First-principles data

zinc-blende GaAs in F-43m, Pt interstitial defect (Pt(i)), uncharged by r2SCAN → interatomic separation r(Pt-Ga) for the 3 Ga atoms closest to Pt 2.48 Å, interatomic separation r(Pt-As) for the 3 As atoms closest to Pt 2.52 Å